HfFe5B2 in Immm, Mn substituting for Fe (9-fold site), 1 in 15; r²SCAN+rVV10; density of states within about 0.4 eV of the Fermi level: 0.394 states/eV per atom; spin polarisation near the Fermi level: 2.49 %; net spin moment of the cell: 32.16 μB; largest spin moment on one atom: 2.426 μB
Ca3PtZn8 in No. 166, v_Ca^0 defect (20-fold site), 48-atom supercell; r²SCAN; density of states within about 0.4 eV of the Fermi level: 0.419 states/eV per atom
Mn2Fe2Co3 in Imm2, (100) surface, 6.1 Å film; GGA-PBEsol (remark: doubtful); net magnetic moment: 1.34 μB/atom
Ge2PtS2Te2 in No. 12, two-dimensional crystal, 3-layer slab; r²SCAN; electron affinity: 5.08 eV
Zr5Sn3C in No. 193, Pb_Sn defect, 1/12 substitution; HSE; density of states within about 0.4 eV of the Fermi level: 0.445 states/eV per atom
L12 TaRh3, Mn_Rh defect, 1/24 substitution; GGA-PBEsol; density of states within about 0.4 eV of the Fermi level: 0.623 states/eV per atom; spin polarisation near the Fermi level: -0.35 %; net spin moment of the cell: 2.025 μB; largest spin moment on one atom: 2.224 μB
Sc3Pd2 in P4/mbm, (100) surface, 3.6 Å film; BLYP; density of states within about 0.2 eV of the Fermi level: 1.250 states/eV per atom
ScMnS2 in P4/mmm; r²SCAN+SOC; density of states within about 0.4 eV of the Fermi level: 0.380 states/eV per atom; largest spin moment on one atom: 4.283 μB; largest orbital moment on one atom, in size: 0.008 μB